DFT results

InGaZnO4 (amorphous), O atom (bonded to 2 In, 1 Ga and 1 Zn; 3.07 Å from the defect) at an O vacancy holding one H (charge +1; as H on metal; the missing O was bonded to 1 Ga and 3 Zn; nearest metals Zn at 1.8 Å, Zn at 1.9 Å, Zn at 2.6 Å, Ga at 3.0 Å and In at 3.4 Å) | HSE06 on r2SCAN geometries (remark: such values missed their lab check; a learned potential made the glass) | ¹⁷O quadrupole coupling constant (C_Q) -1.44 MHz